Computed values

We ran rev-vdW-DF2 on a (10-10)-oriented surface of NbW2 in P-3m1, No. 164 (film thickness 15.6 Å) and found that its calculated bandgap energy is 0.00 eV.
When a (010)-oriented surface of CsCo3O6 in C2/m, No. 12 (film thickness 8.4 Å) is calculated with HISS, the largest on-site spin moment is 2.293 Bohr magnetons.
When a neutral Ag-on-Pd antisite (next to 4 Ag, 2 Bi and 6 Pd) in Pd5Ag2Bi in C2/m (32-atom cell, from the pure elements) is calculated with HSE06 (remark: doubtful: it includes the strain energy of another functional's geometry), the E_form is 0.51 eV.
When In4GaAs5 in I-4 is calculated with MS0 (remark: doubtful: it includes the strain energy of another functional's geometry), the formation energy is -0.28 eV per atom.
When a (10-10)-oriented surface of Ti3Pd3Ge2Si in P-62m, No. 189 (film thickness 22.6 Å) is calculated with AM05, the vacuum work function is 3.36 eV.
When a (11-20)-oriented surface of Ni2AgCuAl6 in P3m1, No. 156 (film thickness 6.2 Å) is calculated with r2SCAN, the surface energy σ is 1.39 J/m^2.
We ran AM05 on a (010)-oriented surface of CsBC2F8 in P2_1/m, No. 11 (film thickness 7.5 Å) and found that its calculated bandgap energy is 6.43 eV.
We ran MACE-MPA-0+D3(BJ) (machine-learned potential) on a neutral S_Te center (site 1 of 3) in In8Te3Se4S in Pm, No. 6 (vs. pure elements, 32 atoms/cell) and found that its E_form is -0.60 eV.
We ran vdW-DF-cx on the (11-20) surface of Sr2RhGa in R3m (10.7 Å film) and found that its electronic density of states near the Fermi level (within about 0.2 eV) is 0.685 states/eV per atom.
When a neutral O interstitial in Pt3Ni5 in Cmmm (32-atom cell) is calculated with HSE06, the largest on-site spin moment is 1.340 Bohr magnetons.
We ran r²SCAN+rVV10 on a neutral Ar_i center in Sc3ZnO in Pm-3m, No. 221 (vs. pure elements, 40 atoms/cell) and found that its E_form is 6.40 eV.
We ran PET-OMat-S (machine-learned potential) on a neutral Ge_i center in GeSb4S7 in P-3m1, No. 164 (vs. pure elements, 36 atoms/cell) (remark: doubtful: it includes the strain energy of another functional's geometry) and found that its E_form is 1.41 eV.
When the (100) surface of Y2Pt2In in P4/mbm (15.4 Å film) is calculated with r2SCAN, the vacuum work function is 3.25 eV.
When a (100)-oriented surface of B19 TiAu (film thickness 4.6 Å) is calculated with r2SCAN, the electronic density of states near the Fermi level (within about 0.2 eV) is 0.962 states/eV per atom, the spin polarization near the Fermi level is 42.85 % and the largest on-site spin moment is 1.326 Bohr magnetons.
When Sr2Ag2ZrS5 in C2/m, No. 12 is calculated with optB88-vdW, the calculated bandgap energy is 0.40 eV.
When HfO2 in C2/m is calculated with HSE06, the calculated bandgap energy is 6.22 eV. As measured, HfO2 (phase not stated) has a band gap of 5.5 eV (approximate).